| compound | space group | case | functional | result |
|---|---|---|---|---|
| MnNbO4 | I41md | element: Mn | PBEsol+U+V (U and V by linear response) | largest magnetic moment on any atom calculated with PBEsol+U+V 3.44 μ_B |
| SrCuSn2Ge | I4mm | - | DFT-r2SCAN | theoretical density 6.46 g/cm^3; decomposition energy (negative if stable) 52 meV per atom; cohesive energy 3.55 eV per atom; density of states at the Fermi level 0.21 per eV per atom |
| GaS | R$\bar{3}$m | - | derived from G0W0@r2SCAN | computed G0W0 bandgap mismatch relative to a target of 2.3 eV 0.48 eV |
| CsBi$_5$S$_8$ | C2/m | - | DFT-HSE06 | computed energy band gap 1.6 eV |
| Ba3Al2N4 | Pnna | - | G0W0 with spin-orbit coupling | computed energy band gap 2.8 eV |
| InTiTaO$_6$ | Pc | - | r2SCAN's bands fitted to HSE06's (with spin-orbit coupling) | HSE06 band gap of the underlying bands, including spin–orbit coupling 4.87 eV |
| NaAlSiS$_4$ | I222 | - | DFT-r2SCAN | d$_h$ 0.0 pC/N; highest piezoelectric charge constant in shear 25.4 pC/N; max. thickness-shear k² 7.9 % |
| NbNS | P2$_1$/m | - | r2SCAN+rVV10 | formation energy per atom -1.1 eV per atom |
| BaHf$_2$O$_5$ | Cmmm | - | DFT-HSE06 | computed energy band gap 4.8 eV |
| RbTiF5 | C2/m, No. 12 | - | r2SCAN, of the electrons alone, at long wavelengths | real part of the refractive index 1.518; birefringence 0.036 |
| Ba$_2$Pb(BO$_3$)$_2$ | C2/m | - | DFT-r2SCAN | electron DOS mass 1.50 m_e; electron effective mass in the lightest direction 0.66 m_e; effective electron mass m$_n$* in the direction of largest mass 1.81 m_e; interband spacing to the next-higher band at the electron band edge 1.20 eV; hole density-of-states effective mass 2.95 m_e; m$_h$* along the lightest direction 0.64 m_e |
| Hg$_3$Te$_2$F$_2$ | I2$_1$3 | - | r2SCAN+rVV10 | theoretical density 8.40 g/cm^3; decomposition energy (negative if stable) 61 meV per atom; cohesive energy 2.11 eV per atom |